Simulation summary

At the r²SCAN+rVV10 level, the band of the rock of SiH3 bonded to Si (2 modes per cell) at the reacting site after the step Si2H6(g) → SiH3* + SiH3* (at the two atoms of one dimer (bare Si and bare C)) on otherwise H-terminated Si(001)-2×1 (2.4 nm² cell) (remark: the product may have lower forms) shows a harmonic vibrational frequency of the band's lowest mode of 506 1/cm and a max. harmonic freq. in the band of 515 1/cm.
According to r²SCAN+rVV10, the band of the skeletal bend at Mo bonded to three N and O (mixed with the skeletal bend at N bonded to two C and Mo; 2 modes per cell) at the reacting site before the step O-Mo(NMe2)3* → O-MoH(NMe2)2* + MeN=CH2 (earlier: Mo(NMe2)4 binds at O-H and loses NMe2 as HNMe2) on SiO<sub>2</sub>(101) (α-cristobalite, 4.9 single silanols/nm²) (1.6 nm² cell) (remark: such values missed their lab check in r2SCAN+rVV10; less sure, as it couples to atoms that were held) has a harmonic vibrational frequency of the band's lowest mode of 344 1/cm and a max. harmonic freq. in the band of 352 1/cm.